Computed values

| Formula | Symmetry | Method | Static dielectric constant |
|---|---|---|---|
| MgLi₂TiS₄ | I-42m, tetragonal | DFT-PBEsol | 8.3 |